According to PET-OMat-S (machine-learned potential), MoHfGe4 (No. 12) has a formation energy of -0.22 eV atom⁻¹.
At the SevenNet-l3i5 (machine-learned potential) level, PbSnFe2 (No. 44) shows a formation energy of 0.13 eV atom⁻¹.
According to PET-OMAD-S (machine-learned potential), Zn3Au4Hf (No. 123) has a single-crystal elastic constant C44 of 45.04 GPa, a Voigt-Reuss-Hill Poisson ratio ν_VRH of 0.416, a speed of sound (longitudinal, polycrystalline) of 3.327 km/s, a polycrystalline shear wave velocity of 1.260 km/s and a ΘD (elastic) of 167.7 K.
At the GFN1-xTB (tight binding) level, ordered WS1.2Se0.8 (No. 8) (remark: doubtful: it relaxed to a cell whose proportions differ from the given one's by over 8%) shows a V/N of 17.6 Å^3/atom.
According to PBEsol, GaW3 (No. 223) has a bulk modulus B of 278 GPa.
According to r2SCAN, NaGeAs (P63mc) has a formation energy of -0.36 eV atom⁻¹.
According to r2SCAN, ReW2 (No. 65) has an a-axis lattice constant of 4.442 Å, a lattice parameter b of 13.34 Å, a c-axis length of 3.144 Å, a ρ of 19.75 g cm⁻³ and a nearest-neighbor distance averaged over all atoms of 2.717 Å.
According to AM05, Mg2PI (No. 160) has a calculated bandgap of 1.48 eV.
According to r2SCAN, CdCu2SiSTe2Se (No. 8) (+3.6% shear strain between [100] and [010]) has an E(ε) − E(0) of 1.559 meV per atom and a stress in shear of 0.574 GPa.
At the PET-OMAD-S (machine-learned potential) level, BaScAu2Ga2 (P-3m1) shows a formation energy of -0.73 eV atom⁻¹.
At the HSE06 level, VMgO3 (No. 63) (-3% uniaxial strain along [001], other dimensions held) (remark: without LO-TO splitting) shows a highest phonon wavenumber at q = 0 (without LO–TO splitting) of 1037 cm⁻¹.
According to r2SCAN, AlCdPS (No. 160) has a ρ of 3.738 g cm⁻³, a nearest-neighbor distance averaged over all atoms of 2.367 Å, an a-axis lattice constant of 3.957 Å, a c-axis length of 19.89 Å and an avg. NN distance at the P site (4 neighbors) of 2.421 Å.
At the PBEsol level, Cd2HgZnSe4 (Cm) (-0.8% biaxial strain in the (001) plane) shows a lowest zone-center optical phonon frequency (negative if imaginary) of 22.55 cm⁻¹.
According to MACE-MPA-0 (machine-learned potential), Sb2Te2O7 (No. 12) (remark: without LO-TO splitting) has a highest phonon wavenumber at q = 0 (without LO–TO splitting) of 676 cm⁻¹.
According to HSE06, Ta3WZr2 (No. 166) has a bulk modulus B of 174 GPa.
According to mBEEF, ordered CdSn0.5Si0.5N2 (No. 82) has a calculated minimum direct energy gap of 1.273 eV.
At the r2SCAN level, MnZr3O (No. 221) (-3% uniaxial strain along [110], other dimensions held) shows a total magnetic moment per atom of 0.55 Bohr magnetons per atom.
According to WC, HfRuC (P-62m) (remark: doubtful: it includes the strain energy of another functional's geometry) has a formation energy of -0.33 eV atom⁻¹.
At the LDA+SOC level, Fr2PI3Br2 (No. 8) (remark: doubtful: it includes the strain energy of another functional's geometry) shows a ΔE_mix vs. I4mm Fr2PBr5 and I4mm Fr2PI5 of 12.69 meV per atom.
According to PBEsol, CoNb2 (No. 69) has a lowest zone-center optical phonon frequency (negative if imaginary) of 123.4 cm⁻¹.
According to PBEsol+SOC, ordered ZnGe0.5Si0.5Sb2 (No. 82) (remark: doubtful: it includes the strain energy of another functional's geometry) has a formation energy of 0.05 eV atom⁻¹.
At the MACE-MPA-0 (machine-learned potential) level, Sn3Pd2 (No. 164) (on the lattice of Pd2Ga3) shows a lowest zone-center optical phonon frequency (negative if imaginary) of 107.3 cm⁻¹.
At the LDA level, Al4Ga3N7 (No. 160) (remark: doubtful: it includes the strain energy of another functional's geometry) shows a formation energy of -1.34 eV atom⁻¹.
According to PET-OMAD-S (machine-learned potential), ordered In0.5Al0.5N (No. 156) has a V/N of 12.9 Å^3/atom.
According to PBEsol, Sn2Li2TlCsS4 (No. 8) has a bulk modulus B of 16 GPa.
According to PBEsol, GaIn2AsSb2 (No. 115) has a bulk modulus B of 49 GPa.
At the PBEsol level, FeNaS3 (No. 148) (+1% biaxial strain in the (0001) plane) shows an E(ε) − E(0) of 1.527 meV per atom and an avg. in-plane stress (+ = tension) of 1.327 GPa.
At the HSE06 level, AlGa2B3N2P4 (No. 8) (+0.75% biaxial strain in the (001) plane) shows a longest Al bond length in the first coordination shell of 2.261 Å and a strain perpendicular to the (001) plane of -0.480 %.
At the PBEsol level, Al2Mo3TaTi4 (No. 99) shows a calculated bandgap of 0.00 eV.
At the LDA level, AuBa2 (No. 64) shows a V/N of 45.4 Å^3/atom.
According to r2SCAN, Al6P4AsSb (No. 156) has a ρ of 2.998 g cm⁻³, a nearest-neighbor distance averaged over all atoms of 2.411 Å, an a-axis lattice constant of 3.966 Å, a c-axis length of 19.62 Å and an avg. NN distance at the Al site (4 neighbors) of 2.439 Å.
According to HSE06, Mo2MgO4 (No. 227) (at 6 GPa) has a V/N of 10.6 Å^3/atom.